Calculated properties

Task: estimate the PET-MAD-S 1.6+D3(BJ) (machine-learned potential) result for Ga₄Te₂SeS in P3m1, trigonal (+2.4% (0001) biaxial strain).
Answer: E_strained − E_unstrained 9.015 meV atom⁻¹ and average in-plane stress (tensile positive) 2.220 GPa

Task: estimate the PBEsol result for Ag₃Cu₃Al₂ in R3̄m, rhombohedral (-1.2% (0001) biaxial strain).
Answer: E_strained − E_unstrained 3.318 meV atom⁻¹ and average in-plane stress (tensile positive) -3.122 GPa

Q: What does PBEsol give for In₂Al₃As₅ in I4̄m2, tetragonal (strained +2.25% in shear between [100] and [001])?
A: The E_strained − E_unstrained is 1.710 meV atom⁻¹ and the shear component of the stress tensor is 0.980 GPa.

Task: estimate the PET-OMAD-S+D3(BJ) (machine-learned potential) result for Re₃S₄Cl in P1̄, triclinic (+3% (001) biaxial strain).
Answer: E_strained − E_unstrained 12.82 meV atom⁻¹ and average in-plane stress (tensile positive) 3.280 GPa

Task: estimate the PET-MAD-S 1.6 (machine-learned potential) result for Hf₃ZrN₂ in Amm2, orthorhombic (uniaxial [001] strain of -2.4%).
Answer: E_strained − E_unstrained 8.697 meV atom⁻¹ and σ_uniaxial (tensile > 0) -7.834 GPa

Q: What does GFN1-xTB (tight binding) give for Ga3AlPAs3 in Amm2 (+1.6% uniaxial strain along [010], other dimensions held)?
A: The E_strained − E_unstrained is 1.654 meV atom⁻¹ and the σ_uniaxial (tensile > 0) is 1.474 GPa.

Q: What does SevenNet-0 (machine-learned potential) give for SnGeSi4N8 in Pm (-1.5% uniaxial strain along [001])?
A: The E_strained − E_unstrained is 1.770 meV atom⁻¹ and the σ_uniaxial (tensile > 0) is -3.052 GPa.

Q: What does PBE give for a 2D slab of ZrTiSn₂S₈ (biaxial strain ε_∥ = -3%)?
A: The E_strained − E_unstrained is 20.53 meV atom⁻¹ and the mean in-plane stress (σ_xx + σ_yy)/2 (negative in compression) is -2.795 N/m.